DFT results

| compound | space group | functional | remark | ΔE<sub>mix</sub> vs. P63/mmc SnGe and P63/mmc SnSi [meV atom⁻¹] |
|---|---|---|---|---|
| Sn<sub>2</sub>SiGe | P6<sub>3</sub>mc | AM05 | doubtful: it includes the strain energy of another functional's geometry | 6.183 |